formula & space group & case & method & remark & result \\
\hline
AgBS2 & C2/c & - & r2SCAN & - & energy of formation -0.34 eV/atom \\
PtNiZn3 & C2/c & - & PBEsol & - & density of states within about 0.2 eV of the Fermi level 0.302 states/eV per atom \\
Bi$_2$MgO$_4$ & C2/m & - & HSE06 & - & energy of formation -1.54 eV/atom \\
(010) Sc$_2$S$_2$Te surface & Immm & t$_{film}$ = 5.1 Å & r2SCAN & - & ionization energy 5.87 eV \\
cotunnite HfO2 & Pnma & Sr substituting for Hf, 1 in 16 & r2SCAN & doubtful & substitution energy 7.52 eV \\
Mo5Se8Te2 & Cm & sheet, 1 layer & r2SCAN+D3(BJ) & - & cleavage energy 0.43 J/m2 \\
Y$_4$SiGeTe$_2$ & P2/m & substitutional selenium on the tellurium site (site 1 of 2), 1 out of 8 & r2SCAN & - & lattice constant a 7.326 Å; lattice constant b 4.229 Å; lattice constant c 7.481 Å; mean distance from the doped site to its 6 nearest neighbours 3.081 Å; change in volume per atom -1.131 % \\
(100) Pt$_2$Ir$_2$La$_2$P$_3$ surface & I$\bar{4}$m2 & t$_{film}$ = 8.2 Å & HISS & - & work function 4.15 eV \\
(001) CoLaGe$_2$ surface & Cmcm & t$_{film}$ = 10.5 Å & LDA & - & density of states within about 0.2 eV of the Fermi level 0.901 states/eV per atom; largest spin moment on one atom 0.000 μB \\
RuSr$_3$O$_6$ & R$\bar{3}$ & neutral strontium vacancy, relative to the pure elements, supercell of 40 atoms & SevenNet-l3i5 (machine-learned potential) & - & defect formation energy 6.73 eV \\
Nb$_8$As$_3$P$_5$ & Amm2 & substitutional oxygen on the phosphorus site (site 4 of 4), 1 out of 10 & HSE06 & doubtful: it includes the strain energy of another functional's geometry & substitution energy 0.24 eV \\
CaSr$_4$O$_5$ & I4/m & - & MACE-MPA-0+D3(BJ) (machine-learned potential) & - & volume 16.4 Å³/atom \\
LaC8 & P6/mmm & (10-10) surface, 8.6 Å film & r2SCAN & - & work function 1.63 eV \\
(110) TaRb$_2$F$_2$Br$_4$ surface & C2/m & t$_{film}$ = 17.8 Å & PBEsol & - & theoretical band gap 0.00 eV \\
Y4PdGa12 & Im-3m & neutral Ga-on-Y antisite, 34-atom cell & HSE06 & - & density of states within about 0.4 eV of the Fermi level 0.256 states/eV per atom \\
L10 manganese aluminum & - & substitutional palladium on the aluminum site, 1 out of 16 & PBEsol & - & density of states within about 0.4 eV of the Fermi level 0.623 states/eV per atom; spin polarisation near the Fermi level -35.91 %; net spin moment of the cell 37.36 μB; largest spin moment on one atom 2.396 μB \\
(100) WLiRbO$_4$ surface & I$\bar{4}$ & t$_{film}$ = 14.4 Å & HSE06 & - & surface energy 0.27 J/m2 \\
Mo$_3$Si$_4$ & I4/mmm & neutral silicon vacancy (10-fold site), 35-atom cell, Mo-rich growth conditions & PBEsol & - & defect formation energy 2.11 eV \\
(11$\bar{2}$0) Zn$_4$SSe$_3$ surface & P3m1 & t$_{film}$ = 3.9 Å & HISS & - & theoretical band gap 4.25 eV \\
NaCl-type potassium hydride & - & neutral native potassium interstitial, 32-atom cell, H-rich growth conditions & r2SCAN & - & defect formation energy 3.47 eV \\
NiCo$_3$B$_4$ & Cm & - & r2SCAN & - & mean distance from Ni to its 7 nearest neighbours 2.126 Å; mean distance from Co to its 7 nearest neighbours 2.105 Å \\
CsScMo2O8 & P-3m1 & Ta substituting for Mo, 1 in 6 & r2SCAN+rVV10 & doubtful: the cell's symmetry or starting geometry may have kept it from a lower structure & theoretical widest gap near the Fermi level 3.993 eV; theoretical gap between filled and empty levels 0.000 eV \\
Ga2Al4N5P & P3m1 & neutral Al vacancy (site 3 of 4), 36-atom cell & r2SCAN & - & density of states within about 0.4 eV of the Fermi level 0.157 states/eV per atom \\
PtRh$_3$Mn & P2$_1$/m & - & r2SCAN & not the ground state & volume 14.1 Å³/atom \\
(10$\bar{1}$0) Cu$_5$Rh surface & R32 & t$_{film}$ = 7.6 Å & PBEsol & - & surface energy 2.05 J/m2 \\
Al$_4$Cu$_4$Te$_3$SeS$_4$ & P1 & - & r2SCAN-L & doubtful: it includes the strain energy of another functional's geometry & energy of mixing from CuAlSeS and CuAlTeS in the P-4 structure 3.722 meV/atom \\
GaIn$_2$P$_3$ & Cm & - & HSE06 & - & theoretical widest gap near the Fermi level 1.603 eV; theoretical gap between filled and empty levels 1.603 eV \\
Al$_4$P$_3$As & P3m1 & - & revTPSS & doubtful: it includes the strain energy of another functional's geometry & energy of formation -0.55 eV/atom \\
(100) TiZr$_2$O$_6$ surface & P4$_2$/mnm & t$_{film}$ = 9.5 Å & HISS & doubtful: it includes the strain energy of another functional's geometry & surface energy 1.18 J/m2 \\
Bi$_4$La$_4$Cs$_4$SeS & Cmmm & - & HSE06 & - & theoretical band gap 0.00 eV \\
(100) PdRbCsSe$_2$ surface & Imm2 & t$_{film}$ = 3.8 Å & rev-vdW-DF2 & - & ionization energy 3.39 eV \\
Sc2TaNbGe2 & - & (001) film, about 15 Å thick, with Ti for the outermost Sc & PBEsol & - & net moment 0.09 μB/atom \\